* B diffusion along the Σ3 (110) twist grain boundary in bcc Mo: r2SCAN (remark: this method missed its lab check) segregation energy relative to the most stable site in bulk Mo (negative = favourable) -1.27 eV